Task: estimate the revTPSS result for Li$_{4}$ReO$_{4}$ (lithium rhenium oxide) [I4/m, tetragonal] (remark: doubtful: it includes the strain energy of another functional's geometry).
Answer: ΔH$_{f}$ -1.69 eV/atom

Task: estimate the PBE result for ordered PbS$_{0.5}$Se$_{0.25}$Te$_{0.25}$ [Pm, monoclinic] ((100) in-plane biaxial strain of +2.25%, no out-of-plane cell relaxation).
Answer: effective mass of electrons 0.28 m_e

Q: What does PBE+D3(BJ) give for ordered In$_{0.25}$Ga$_{0.75}$Se$_{0.75}$S$_{0.25}$ [P3m1, trigonal] (under uniaxial strain of +4.5% in the [1$\bar{1}$00] direction)?
A: The cell length a is 3.908 angstrom, the unit-cell parameter c is 15.74 angstrom, the calculated density is 4.862 g/cc, the nearest-neighbor distance averaged over all atoms is 2.490 angstrom, the shortest S–neighbor distance in the first coordination shell is 2.407 angstrom and the maximum first-shell S–neighbour separation r$_{max}$ is 2.468 angstrom.

Task: estimate the SevenNet-l3i5 (machine-learned potential) result for the Mn-Fe-Co compound Mn$_{3}$Fe$_{9}$Co$_{4}$ [Pmmm, orthorhombic] (uniaxial strain ∥ [001]: +1.5%, transverse dimensions constant).
Answer: strain energy per atom 1.494 meV atom⁻¹ and longitudinal stress in uniaxial tension (+) or compression (−) 2.819 GPa

Q: What does PBE give for Al2SeS [Pmn21] (-1% uniaxial strain along [001])?
A: The strain energy per atom is 0.313 meV atom⁻¹ and the longitudinal stress in uniaxial tension (+) or compression (−) is -0.381 GPa.

Q: What does PBEsol give for ordered Cd$_{0.5}$Zn$_{0.5}$Sc$_{2}$O$_{4}$ [F$\bar{4}$3m, cubic]?
A: The incompressibility is 157 GPa.

Task: estimate the MACE-MPA-0 (machine-learned potential) result for BaAl$_{2}$HfO$_{6}$ (barium aluminum hafnium oxide) [P4/mmm, tetragonal] (remark: without LO-TO splitting).
Answer: top zone-centre optical mode 842 cm-1

Q: What does PBEsol give for HfZr2TiO8 [Amm2]?
A: The cell length a is 3.530 angstrom, the length of lattice vector b is 7.049 angstrom, the unit-cell parameter c is 10.32 angstrom, the calculated density is 6.945 g/cc and the nearest-neighbor distance averaged over all atoms is 2.004 angstrom.

Task: estimate the r²SCAN result for CsCl-type SnSb [Pm$\bar{3}$m, cubic].
Answer: density of electronic states g(E) within roughly 0.2 eV on either side of the Fermi level 0.575 states/eV per atom and relative energy vs. the P6/mmm polymorph 109.4 meV atom⁻¹

Task: estimate the r²SCAN result for ordered Ge$_{0.375}$Si$_{0.625}$ [Pm, monoclinic].
Answer: calculated E$_{g}$ (direct) 0.908 eV

Q: What does SevenNet-l3i5 (machine-learned potential) give for ordered Sn$_{1.5}$GeSi$_{0.5}$N$_{4}$ [Pm, monoclinic]?
A: The Voigt–Reuss–Hill shear modulus is 46.19 GPa and the Hill Young's modulus E$_{H}$ is 118.8 GPa.

Task: estimate the WC result for the Cu-Pd-Co-Pt compound CuPdCo$_{4}$Pt$_{2}$ [P2/m, monoclinic].
Answer: density of electronic states g(E) within roughly 0.2 eV on either side of the Fermi level 1.093 states/eV per atom, spin polarization around the Fermi energy -68.33 % and maximum site-projected spin moment 1.832 μ_B